Computed values

| formula | space group | system | theory | remark | result |
|---|---|---|---|---|---|
| TiSi2 | Fddd, No. 70 | isolated [100] wire in vacuum, 1.21 nm in diameter,, a < b < c setting, 39 atoms per wire unit cell, composition Ti13Si26, T = 300 K, transport along the wire axis | PBEsol on rescaled r2SCAN geometries | not checked against measurements; partly reconstructed from the ideal cut | G_ball 5.09 G₀; ballistic conductance per unit area 0.349 ×10¹⁵ S/m²; ballistic conductance per unit area normalised by its bulk value 0.519; σ/σ_bulk in the constant relaxation time approximation with τ = τ_bulk 0.173 |
| PtAl | P213 | free-standing 1.58 nm diameter [100] nanowire, 66 atoms per repeat, as Al33Pt33, 300 K, current along the wire | PBEsol + non-self-consistent spin-orbit coupling on rescaled r2SCAN geometries | not checked against measurements; the k-mesh may miscount a channel | ballistic conductance for a Fermi level shift of -0.2 eV 4.27 G₀; ballistic conductance for a Fermi level shift of -0.1 eV 4.05 G₀; ballistic conductance for a Fermi level shift of +0.1 eV 3.36 G₀; ballistic conductance for a Fermi level shift of +0.2 eV 4.42 G₀ |
| NiSi2 | Fm-3m, No. 225 | isolated [100] wire in vacuum, 0.43 nm in diameter,, 6 atoms/cell, cell formula Ni2Si4, 300 K, I ∥ wire axis | PBEsol on rescaled r2SCAN geometries | not checked against measurements; partly reconstructed from the ideal cut | ballistic conductance for a Fermi level shift of -0.2 eV 1.02 G₀; ballistic conductance for a Fermi level shift of -0.1 eV 0.706 G₀; ballistic conductance for a Fermi level shift of +0.1 eV 0.999 G₀; ballistic conductance for a Fermi level shift of +0.2 eV 1.96 G₀ |
| CoAl | Pm-3m, No. 221 | isolated [110] wire in vacuum, 0.46 nm in diameter,, 6 atoms/cell, cell formula Al3Co3, 300 K, I ∥ wire axis | PBEsol | not checked against measurements; partly reconstructed from the ideal cut | G_ball 2.00 G₀; ballistic conductance per unit area 0.917 ×10¹⁵ S/m²; ballistic conductance per unit area normalised by its bulk value 2.10; σ/σ_bulk in the constant relaxation time approximation with τ = τ_bulk 2.44; percentage of ballistic conductance carried by majority-spin electrons 75 % |
| TaP | I41md | free-standing 0.78 nm diameter [100] nanowire, 10 atoms per repeat, as Ta5P5, 300 K, current along the wire | RPBE on rescaled r2SCAN geometries | not checked against measurements; very sensitive to the Fermi level | ballistic conductance for a Fermi level shift of -0.2 eV 4.70 G₀; ballistic conductance for a Fermi level shift of -0.1 eV 2.55 G₀; ballistic conductance for a Fermi level shift of +0.1 eV 3.90 G₀; ballistic conductance for a Fermi level shift of +0.2 eV 3.99 G₀ |
| Al | Fm-3m | free-standing 1 nm diameter [110] nanowire, 14 atoms per repeat, 300 K, current along the wire | PBEsol on rescaled r2SCAN geometries | not checked against measurements | G_ball 16.9 G₀; ballistic conductance per unit area 1.64 ×10¹⁵ S/m²; ballistic conductance per unit area normalised by its bulk value 1.13; σ/σ_bulk in the constant relaxation time approximation with τ = τ_bulk 0.961 |
| Nb | Im-3m, No. 229 | isolated [100] wire in vacuum, 1.06 nm in diameter,, 16 atoms per unit cell, T = 300 K, transport along the wire axis | PBEsol + non-self-consistent spin-orbit coupling on rescaled r2SCAN geometries | not checked against measurements; the k-mesh may miscount a channel; run without spin, though it may be magnetic | ballistic conductance for a Fermi level shift of -0.2 eV 11.2 G₀; ballistic conductance for a Fermi level shift of -0.1 eV 11.0 G₀; ballistic conductance for a Fermi level shift of +0.1 eV 13.1 G₀; ballistic conductance for a Fermi level shift of +0.2 eV 16.4 G₀ |
| NiAl | Pm-3m, No. 221 | isolated [100] wire in vacuum, 0.46 nm in diameter,, 4 atoms/cell, cell formula Al2Ni2, 300 K, I ∥ wire axis | PBEsol on rescaled r2SCAN geometries | not checked against measurements; the relaxation wasn't fully converged; its moments gain little, and may vanish with more k-points | ballistic conductance for a Fermi level shift of -0.2 eV 2.18 G₀; ballistic conductance for a Fermi level shift of -0.1 eV 3.29 G₀; ballistic conductance for a Fermi level shift of +0.1 eV 4.88 G₀; ballistic conductance for a Fermi level shift of +0.2 eV 4.89 G₀ |
| MoP | P-6m2, No. 187 | isolated [10-10] wire in vacuum, 0.44 nm in diameter,, 6 atoms/cell, cell formula Mo3P3, 300 K, I ∥ wire axis | r2SCAN | not checked against measurements; partly reconstructed from the ideal cut; magnetic here, unlike the bulk, perhaps spuriously; another spin state competes | G_ball 0.993 G₀; ballistic conductance per unit area 0.498 ×10¹⁵ S/m²; ballistic conductance per unit area normalised by its bulk value 0.840; σ/σ_bulk in the constant relaxation time approximation with τ = τ_bulk 0.439; percentage of ballistic conductance carried by majority-spin electrons 100 % |
| W | Im-3m, No. 229 | isolated [100] wire in vacuum, 0.62 nm in diameter,, 6 atoms per unit cell, T = 300 K, transport along the wire axis | RPBE on rescaled r2SCAN geometries | not checked against measurements; very sensitive to the Fermi level | ballistic conductance for a Fermi level shift of -0.2 eV 8.99 G₀; ballistic conductance for a Fermi level shift of -0.1 eV 8.38 G₀; ballistic conductance for a Fermi level shift of +0.1 eV 1.62 G₀; ballistic conductance for a Fermi level shift of +0.2 eV 2.87 G₀ |
| RuSi | Pm-3m, No. 221 | isolated [100] wire in vacuum, 0.57 nm in diameter,, 6 atoms/cell, cell formula Ru3Si3, 300 K, I ∥ wire axis | RPBE on rescaled r2SCAN geometries | not checked against measurements | ballistic conductance for a Fermi level shift of -0.2 eV 1.52 G₀; ballistic conductance for a Fermi level shift of -0.1 eV 1.77 G₀; ballistic conductance for a Fermi level shift of +0.1 eV 3.08 G₀; ballistic conductance for a Fermi level shift of +0.2 eV 4.28 G₀ |
| NiSi | Pnma | free-standing 0.64 nm diameter [100] nanowire, 14 atoms per repeat, as Ni7Si7, 300 K, current along the wire | RPBE on rescaled r2SCAN geometries | not checked against measurements; partly reconstructed from the ideal cut; functionals differ widely on its moments | ballistic conductance for a Fermi level shift of -0.2 eV 1.31 G₀; ballistic conductance for a Fermi level shift of -0.1 eV 1.39 G₀; ballistic conductance for a Fermi level shift of +0.1 eV 1.06 G₀; ballistic conductance for a Fermi level shift of +0.2 eV 1.00 G₀ |